| Formula | Space group | System | Method | Remark | Result | lab value |
|---|---|---|---|---|---|---|
| Ba2YAg3Bi4 | P-4m2 | neutral interstitial H atom, 30-atom cell, from the pure elements | BLYP | doubtful: it includes the strain energy of another functional's geometry | E_f -0.47 eV | - |
| chalcopyrite CuInSe2 | - | Y substitutional on In, 1 in 8 | sX-LDA | - | theoretical largest E_g near the Fermi energy 1.058 eV; theoretical gap between the highest occupied and lowest unoccupied levels 1.058 eV | undoped CuInSe2 (I-42d): band gap 1.04 eV (298 K) |
| TaMoWAl | I4/mmm | - | GGA-PBEsol | - | v_L (polycrystal) 4.785 km s⁻¹; transverse wave speed c_T in a polycrystalline solid 2.224 km s⁻¹; Debye temperature derived from elastic moduli 296.1 K | - |
| AuAg4In(11-20) surface | P3m1 | 8.9 Å film | HSE06 hybrid DFT | - | theoretical electronic band gap 0.00 eV | - |